First-principles data

## alpha-quartz SiO2 (space group P3221), B on Si's site next to C on O's site, charge 0, C1 symmetry, local vibrational mode: the 2nd highest of 3, shared by the defect's C and B
RPBE at r2SCAN's lattice results
remark: its lab check passed, but had no case like this
harmonic wavenumber: 1308 cm-1

## diamond cubic Si (space group #227), complex of a C interstitial defect and a C interstitial defect (C$_\text{i}$–C$_\text{i}$), charge -1, C2h symmetry, local vibrational mode: the 5th highest of 5, mostly of atoms other than the defect's C and C
r2SCAN results
harmonic wavenumber: 551 cm-1